First-principles data

crystal & case & method & remark & transition level above valence band of monolayer WSe2 (+1/0) [eV] & transition level below conduction band of monolayer WSe2 (+1/0) [eV] & transition level above valence band of amorphous HfO2 (+1/0) [eV] & transition level below conduction band of amorphous HfO2 (+1/0) [eV] \\
\hline
V_O near the a-HfO$_{2}$/1L-WSe$_{2}$ interface & site in the amorphous HfO$_{2}$ film, 4.2 Å off interface 2, CN = 3 (Hf) & HSE06+D3(BJ) & one site in one model; a metastable level; not converged with the cell's size; this method missed its lab check & 1.38 & 0.37 & 3.68 & 1.87 \\